DFT results

an extra Ru atom in borophosphosilicate glass with three B and two P to 14 Si, mean over cells' lowest sites / PBEsol on r2SCAN geometries (remark: not checked against measurements; the glass is a bond-switching model; inside a band) / (3+/2+) defect level above the top of the valence band: -0.26 eV
vacancy of Sn beside a vacancy of S in free-standing monolayer 1T-SnS2 / dielectric-dependent range-separated hybrid r2SCAN (remark: one charge is never the lowest in HSE06 (negative U); an unsure charge correction; such values missed their lab check) / (-/2-) defect level above the top of the valence band: 2.85 eV / (-/2-) defect level below the bottom of the conduction band: 0.74 eV / (-1/-2) charge transition level relative to the vacuum level: -5.18 eV
P_Se in a puckered SnSe single layer without substrate / dielectric-dependent range-separated hybrid r2SCAN (remark: depends on the cell's size; such values missed their lab check) / (+/0) defect level above the top of the valence band: 0.50 eV / (+/0) defect level below the bottom of the conduction band: 1.69 eV / (+1/0) charge transition level relative to the vacuum level: -4.58 eV
O interstitial in amorphous InGaZnO4 (cooling rate 3 K/ps), at a site where it rests at charge 0 as a peroxide ion, with O bonded to Zn at 1.97 Å, Ga at 2.11 Å, In at 2.29 Å, and O bonded to Zn at 2.08 Å, Zn at 2.14 Å / DFT-r2SCAN (remark: a learned potential made the glass; not checked against measurements, and a related check on crystals missed; one site in one model; includes a lasting rearrangement of the glass) / (0/2-) defect level above the top of the valence band: 0.63 eV
monoclinic ZrO2 (space group P21/c), Co incorporated on the Zr sublattice, net spin moment: 5 μB for charge +2, 4 μB for charge +1 / DFT-r2SCAN (remark: the same atoms are lower as another defect; the spin is unsure; one charge would lose its carrier to a band; the host itself traps this carrier about as well; this method missed its lab check) / (2+/+) defect level above the top of the valence band: -0.15 eV / (2+/+) defect level below the bottom of the conduction band: 4.30 eV
interstitial Al in 42% H a-SiC:H, average of the lowest-energy sites of the cells / r2SCAN+rVV10 on r2SCAN geometries (remark: not checked against measurements; the glass is a bond-switching model; a charge between them is left out, as it didn't stay on the guest; inside a band) / (3+/+) defect level above the top of the valence band: -0.40 eV
β-Ga2O3, N interstitial defect / DD-RSH-CAM (remark: a lower state may be missing; a charge may not be stable; the host's gap may be too wide; the guest may have taken a host atom's site; this method missed its lab check) / (0/3-) defect level above the top of the valence band: 5.50 eV / (0/3-) defect level below the bottom of the conduction band: 0.25 eV
diamond cubic Si (space group Fd-3m), complex of substitutional Au and substitutional Al, net spin moment: 1 μB for charge +1, 2 μB for charge 0 / DFT-HSE06 (remark: the spin is unsure) / (+/0) defect level above the top of the valence band: 0.15 eV / (+/0) defect level below the bottom of the conduction band: 0.99 eV
free-standing 2H-MoSe2 monolayer with one Mo atom replaced by vanadium and one H atom adsorbed beside it / rev-vdW-DF2 (remark: the same atoms are lower as another defect; such values missed their lab check) / (0/-) defect level above the top of the valence band: 1.75 eV / (0/-) defect level below the bottom of the conduction band: -0.26 eV / (0/-1) charge transition level relative to the vacuum level: -3.78 eV
rutile SnO2, Ru incorporated on the Sn sublattice, global-minimum configuration found for each charge state / DFT-HSE06 (remark: not checked against measurements) / (+/0) defect level above the top of the valence band: 1.37 eV / ∂(ε(+1/0) − E_VBM)/∂P: 5 meV/GPa / ∂(E_CBM − ε(+1/0))/∂P: 50 meV/GPa
zinc blende CdTe, Pt incorporated on the Cd sublattice / DD-RSH-CAM (remark: spin-orbit coupling matters here, and is left out; less sure for a partly filled d or f shell) / (+/0) defect level above the top of the valence band: 0.23 eV / (+/0) defect level below the bottom of the conduction band: 1.74 eV / (0/-) defect level above the top of the valence band: 1.16 eV / (0/-) defect level below the bottom of the conduction band: 0.81 eV
hexagonal BN, Zn interstitial defect / r2SCAN+rVV10 with HSE06 band edges (remark: a lower state may be missing; the host's gap may be too narrow) / (+/0) defect level above the top of the valence band: 2.76 eV / (+/0) defect level below the bottom of the conduction band: 2.76 eV / (0/-) defect level above the top of the valence band: 5.10 eV / (0/-) defect level below the bottom of the conduction band: 0.41 eV
GaAl7N8 (space group Cm), interstitial Ti, an ordered alloy / G0W0@r2SCAN + r2SCAN relaxation energies (remark: a lower state may be missing; less sure for a partly filled d or f shell; a charge may not be stable; the host's gap may be too narrow; not converged with the cell's size; not checked against measurements) / (-/2-) defect level above the top of the valence band: 5.16 eV
cubic AlSb (space group F-43m), Ti incorporated on the Al sublattice / DD-RSH-CAM (remark: spin-orbit coupling matters here, and is left out; less sure for a partly filled d or f shell; this method missed its lab check) / (0/-) defect level above the top of the valence band: 0.83 eV / (0/-) defect level below the bottom of the conduction band: 0.96 eV
N_O in amorphous In-Ga-Zn-O (In:Ga:Zn = 3:1:1), O site originally coordinated by four In atoms at 2.12, 2.24, 2.34 and 2.37 Å / DFT-HSE06 (remark: a learned potential made the glass; not checked against measurements, and a related check on crystals missed; one site in one model; includes a lasting rearrangement of the glass) / (+/-) defect level above the top of the valence band: 1.84 eV
S-site Al in free-standing 2H-WS2 single layer / DFT-HSE06 (remark: such values missed their lab check) / (+/0) defect level above the top of the valence band: 0.51 eV / (+/0) defect level below the bottom of the conduction band: 1.85 eV / (+1/0) charge transition level relative to the vacuum level: -5.60 eV / (0/-) defect level above the top of the valence band: 1.63 eV / (0/-) defect level below the bottom of the conduction band: 0.73 eV / (0/-1) charge transition level relative to the vacuum level: -4.48 eV